{"compound": "Ge4SeS3", "space_group": "P-1", "system": "interstitial Ag, an ordered alloy", "method": "DD-RSH-CAM", "closest silver–germanium distance, charge state +1 [Å]": 2.49, "closest silver–germanium distance, charge state -1 [Å]": 2.50}